First-principles data

Compound  Space group  Case  Method  Calculated bandgap energy [eV]  experiment
CuGaSn  R-3m, No. 166  (11-20) surface, 10.7 Å film  DFT-PBEsol  0.0  -
Au3Ag2  P4/m, No. 83  -  DFT-HSE06  0.0  -
Ba2Sr2SiGe  P-4m2  -  SCAN  0.3  -
CaCl2  P42/mnm  (101) surface, 6.9 Å film  HSEsol  6.3  bulk CaCl2 (Pnnm): band gap = 10.5 eV (single crystal, XPS and quantum yield)
SrCuAs  -  thin film exposing the (11-20) face, about 8 Å thick (on the ordered crystal's own axes)  DFT-HSE06  0.9  -
CaAu3Sn3  P2_1/m, No. 11  (010) surface, 7.0 Å film  DFT-HSE06  0.0  -
Ag2MoTe4  P-42m, No. 111  -  DFT-HSE06  0.5  -
VTe4  P4/nbm, No. 125  -  HSE06+D3(BJ)  0.0  -